Q: What does PW6B95-D3(BJ)//ωB97X-D3(BJ) give for the protolytic elimination of HF from W(CH₃O)₂F₄ + CH₃OH to form W(CH₃O)₃F₃ in the gas phase (remark: the same calculation in ωB97M-V missed its lab check on activation energies)?
A: The activation enthalpy at 298 K relative to the separated reactants on the singlet surface is 49.5 kJ mol⁻¹.

Task: estimate the CCSD(T)//ωB97X-D3(BJ) (ωB97X-V for some structures) result for the protolytic elimination of HF from W(NH₂)F₅ + NH₃ to form W(NH₂)₂F₄ in the gas phase (remark: the same calculation in ωB97M-V missed its lab check on activation energies; its basis overbinds saddles with such heavy atoms, so the barrier is probably too low).
Answer: activation enthalpy at 298 K relative to the separated reactants on the singlet surface 55.0 kJ mol⁻¹

Task: estimate the r²SCAN-D4//ωB97X-D3(BJ) result for the gas-phase protolysis Ir(acac)(CO)2 + PH3 → Ir(PH2)(CO)2 + Hacac (Hacac: acetylacetone (enol), acac: acetylacetonate) (remark: the same calculation in ωB97M-V missed its lab check on activation energies; the saddle lies below the separated products).
Answer: activation enthalpy at 298 K relative to the separated reactants on the singlet surface 49.5 kJ mol⁻¹

Task: estimate the PBE0-D3(BJ)//ωB97X-D3(BJ) (ωB97X-V for some structures) result for the gas-phase reaction Ru(cymene) + C6H5OH → RuH(OC6H5)(cymene) (second reactant: a molecular model of a phenolic hydroxyl; surface modeled: an oxidised carbon mask, or a resist; cymene: p-cymene) (remark: not checked against measurements; another of the model's groups binds in the highest saddle, which may lie too low).
Answer: activation enthalpy at 298 K relative to the separated reactants on the singlet surface -68.7 kJ mol⁻¹

Q: What does PW6B95-D3(BJ)//ωB97X-D3(BJ) give for the gas-phase protolysis MoOF4 + (CH3)2NNH2 → MoO(CH3N(CH3)NH)F3 + HF (remark: the same calculation in ωB97M-V missed its lab check on activation energies)?
A: The activation enthalpy at 298 K relative to the separated reactants on the singlet surface is -31.8 kJ mol⁻¹.

Task: estimate the PW6B95-D3(BJ)//ωB97X-D3(BJ) result for gas-phase protolytic ligand exchange between RhF₆ and CH₃CH(CH₃)OH forming Rh(CH₃CH(CH₃)O)F₅ and HF (remark: the same calculation in ωB97M-V missed its lab check on activation energies).
Answer: H(TS) − H(separated reactants) at 298 K on the quartet path -49.5 kJ mol⁻¹

Task: estimate the r²SCAN-D4//ωB97X-D3(BJ) result for the gas-phase reaction Hf(CH3O)(MeCp)2(CH3) + cyclo[CH2SiH2CH2SiH2] → Hf(CH2SiH2CH2SiH2(cyclo[CHCHCHCHC(CH3)]))(CH3O)(MeCp)(CH3) (second reactant: a molecular model of a carbosilane ring of two Si; surface modeled: a low-k organosilicate) (remark: not checked against measurements; another of the model's groups binds in the highest saddle, which may lie too low).
Answer: activation enthalpy at 298 K relative to the separated reactants on the singlet surface 192.5 kJ mol⁻¹

Task: estimate the ωB97M-V//ωB97X-D3(BJ) result for the gas-phase abstraction Rh(C2H4)2(acac) + O → Rh(CH3C(O)CHC(CH2)O)(C2H4)2 + OH (acac: acetylacetonate) (remark: this method missed its lab check on activation energies).
Answer: activation enthalpy at 298 K relative to the separated reactants on the triplet surface 17.6 kJ mol⁻¹

Q: What does r²SCAN-D4//ωB97X-D3(BJ) give for the gas-phase protolysis Ta(CH3)3Cl2 + HI → Ta(CH3)2Cl2I + CH4 (remark: the same calculation in ωB97M-V missed its lab check on activation energies)?
A: The activation enthalpy at 298 K relative to the separated reactants on the singlet surface is 19.6 kJ mol⁻¹.

Task: estimate the CCSD(T)//ωB97X-D3(BJ) (ωB97X-V for some structures) result for the protolytic elimination of HCl from RuCl₂(CO)₃ + CH₃OH to form Ru(CH₃O)Cl(CO)₃ in the gas phase (remark: the same calculation in ωB97M-V missed its lab check on activation energies; the saddle lies below the separated products; its basis overbinds saddles with such heavy atoms, so the barrier is probably too low).
Answer: activation enthalpy at 298 K relative to the separated reactants on the singlet surface 13.3 kJ mol⁻¹

Task: estimate the ωB97M-V//ωB97X-D3(BJ) result for the gas-phase silylation Mo(CH2CHCH2)4 + SiH4 → Mo(CH2CHCH2)3(SiH3) + CH3CHCH2 (remark: not checked against measurements; part of the path wasn't followed, so the barrier may be higher).
Answer: activation enthalpy at 298 K relative to the separated reactants on the singlet surface 104.8 kJ mol⁻¹

Task: estimate the r²SCAN-D4//ωB97X-D3(BJ) result for the protolytic elimination of HCl from VOCl₃ + CH₃OH to form VO(CH₃O)Cl₂ in the gas phase (remark: the same calculation in ωB97M-V missed its lab check on activation energies).
Answer: activation enthalpy at 298 K relative to the separated reactants on the singlet surface 19.1 kJ mol⁻¹

Task: estimate the PBE0-D3(BJ)//ωB97X-D3(BJ) result for the gas-phase protolysis Ti(CH3)2Cp2 + CH3OH → Ti(CH3O)(CH3)2Cp + CpH (remark: the same calculation in ωB97M-V missed its lab check on activation energies; part of the path wasn't followed, so the barrier may be higher).
Answer: activation enthalpy at 298 K relative to the separated reactants on the singlet surface 70.4 kJ mol⁻¹

Task: estimate the CCSD(T)//ωB97X-D3(BJ) result for the gas-phase ligand exchange MoH(O)2F + SiH4 → MoH2(O)2 + SiH3F (remark: not checked against measurements; its basis overbinds saddles with such heavy atoms, so the barrier is probably too low).
Answer: activation enthalpy at 298 K relative to the separated reactants on the singlet surface 57.2 kJ mol⁻¹

Task: estimate the CCSD(T)//ωB97X-D3(BJ) result for gas-phase protolytic ligand exchange between Ti(CH₃)Cl₃ and HN(CH₃)₂ forming Ti(N(CH₃)₂)Cl₃ and CH₄ (remark: the same calculation in ωB97M-V missed its lab check on activation energies; its basis overbinds saddles with such heavy atoms, so the barrier is probably too low).
Answer: activation enthalpy at 298 K relative to the separated reactants on the singlet surface 47.5 kJ mol⁻¹

Task: estimate the PW6B95-D3(BJ)//ωB97X-D3(BJ) result for the addition reaction WO₂Cl₂ + HF → WO(OH)Cl₂F in the gas phase (remark: not checked against measurements; part of the path wasn't followed, so the barrier may be higher).
Answer: activation enthalpy at 298 K relative to the separated reactants on the singlet surface 27.2 kJ mol⁻¹

Task: estimate the r²SCAN-D4//ωB97X-D3(BJ) result for the gas-phase silylation MoCp2Cl2 + SiH4 → Mo(SiH3)CpCl2 + CpH (remark: not checked against measurements; part of the path wasn't followed, so the barrier may be higher).
Answer: activation enthalpy at 298 K relative to the separated reactants on the singlet surface 165.1 kJ mol⁻¹

Task: estimate the CCSD(T)//ωB97X-D3(BJ) result for the gas-phase protolysis BCl3 + CH3CH2OH → BCl2OCH2CH3 + HCl (remark: the same calculation in ωB97M-V missed its lab check on activation energies).
Answer: activation enthalpy at 298 K relative to the separated reactants on the singlet surface 21.0 kJ mol⁻¹

Task: estimate the PW6B95-D3(BJ)//ωB97X-D3(BJ) result for the bimolecular metathesis of gaseous SiH₂(CH₂CH₃)(N(CH₃)₂) and Zn(C₂H₅)₂ to gaseous SiH(CH₂CH₃)₂(N(CH₃)₂) and ZnH(C₂H₅) (remark: not checked against measurements).
Answer: activation enthalpy at 298 K relative to the separated reactants on the singlet surface 72.9 kJ mol⁻¹

Task: estimate the CCSD(T)//ωB97X-D3(BJ) result for the protolytic elimination of CH₄ from Ta(CH₃)₃Cl₂ + N₂H₄ to form Ta(NH₂NH)(CH₃)₂Cl₂ in the gas phase (remark: the same calculation in ωB97M-V missed its lab check on activation energies; its basis overbinds saddles with such heavy atoms, so the barrier is probably too low).
Answer: activation enthalpy at 298 K relative to the separated reactants on the singlet surface 7.5 kJ mol⁻¹

Q: What does PW6B95-D3(BJ)//ωB97X-D3(BJ) give for the gas-phase oxidative addition Rh(EtCp) + HI → RhH(EtCp)I (remark: the same calculation in ωB97M-V missed its lab check on activation energies)?
A: The activation enthalpy at 298 K relative to the separated reactants on the triplet surface is -67.8 kJ mol⁻¹.

Q: What does PBE0-D3(BJ)//ωB97X-D3(BJ) give for the protolytic elimination of HI from Ti(OH)₂I₂ + H₂O to form Ti(OH)₃I in the gas phase (remark: the same calculation in ωB97M-V missed its lab check on activation energies; the saddle lies below the separated products)?
A: The activation enthalpy at 298 K relative to the separated reactants on the singlet surface is 11.8 kJ mol⁻¹.

Q: What does PBE0-D3(BJ)//ωB97X-D3(BJ) give for the protolytic elimination of HBr from BBr₃ + H₂O₂ to form BBr₂OOH in the gas phase (remark: the same calculation in ωB97M-V missed its lab check on activation energies)?
A: The activation enthalpy at 298 K relative to the separated reactants on the singlet surface is 28.5 kJ mol⁻¹.

Q: What does ωB97M-V//ωB97X-D3(BJ) give for the gas-phase silylation Co(acac)2 + Si2H6 → Co(SiH3)(acac) + SiH3OC(CH3)(CHC(CH3)(O)) (acac: acetylacetonate) (remark: not checked against measurements; the saddle lies below the separated products)?
A: The H(TS) − H(separated reactants) at 298 K on the quartet path is 107.9 kJ mol⁻¹.

Q: What does r²SCAN-D4//ωB97X-D3(BJ) give for the insertion SiHCl₃(g) + GeH₂(g) → GeH₃SiCl₃(g) (remark: the same calculation in ωB97M-V missed its lab check on activation energies; a lower saddle may exist)?
A: The activation enthalpy at 298 K relative to the separated reactants on the singlet surface is -37.6 kJ mol⁻¹.

Task: estimate the PW6B95-D3(BJ)//ωB97X-D3(BJ) result for gas-phase ligand exchange between WOF₄ and SiCl(CH₃)₃ to form WOClF₃ and SiF(CH₃)₃ (remark: not checked against measurements).
Answer: activation enthalpy at 298 K relative to the separated reactants on the singlet surface 51.6 kJ mol⁻¹

Q: What does PW6B95-D3(BJ)//ωB97X-D3(BJ) give for the gas-phase abstraction reaction between Rh(Me-amd)(CO)₂ and chlorine atoms producing Rh(CH₃NC(CH₃)NCH₂)(CO)₂ plus HCl (Me-amd: N,N'-dimethylacetamidinate) (remark: the same calculation in ωB97M-V missed its lab check on activation energies)?
A: The enthalpy barrier at 298 K with respect to the free reactants on the doublet potential energy surface is -76.9 kJ mol⁻¹.

Task: estimate the r²SCAN-D4//ωB97X-D3(BJ) result for gas-phase protolytic ligand exchange between HfI₄ and HN(CH₃)₂ forming Hf(N(CH₃)₂)I3 and HI (remark: the same calculation in ωB97M-V missed its lab check on activation energies).
Answer: activation enthalpy at 298 K relative to the separated reactants on the singlet surface 43.6 kJ mol⁻¹

Task: estimate the PW6B95-D3(BJ)//ωB97X-D3(BJ) result for the gas-phase protolysis TiCl3F + HF → TiCl2F2 + HCl (remark: the same calculation in ωB97M-V missed its lab check on activation energies).
Answer: activation enthalpy at 298 K relative to the separated reactants on the singlet surface 29.3 kJ mol⁻¹

Task: estimate the ωB97M-V//ωB97X-D3(BJ) result for gas-phase protolytic ligand exchange between SnCl₄ and CH₃C(O)OH forming Sn(CH₃C(O)O)Cl₃ and HCl (remark: this method missed its lab check on activation energies).
Answer: activation enthalpy at 298 K relative to the separated reactants on the singlet surface 37.2 kJ mol⁻¹

Task: estimate the ωB97M-V//ωB97X-D3(BJ) result for the gas-phase oxidative addition of CH₃CH₂I to IrCl₃ to form Ir(C₂H₅)Cl₃I (remark: this method missed its lab check on activation energies; strong spin-orbit coupling is left out; backside and radical paths weren't searched).
Answer: activation enthalpy at 298 K relative to the separated reactants on the triplet surface 18.1 kJ mol⁻¹

Task: estimate the r²SCAN-D4//ωB97X-D3(BJ) result for the protolytic elimination of HCl from SiCl(CH₃)₃ + HBr to form SiBr(CH₃)₃ in the gas phase (remark: the same calculation in ωB97M-V missed its lab check on activation energies).
Answer: activation enthalpy at 298 K relative to the separated reactants on the singlet surface 127.7 kJ mol⁻¹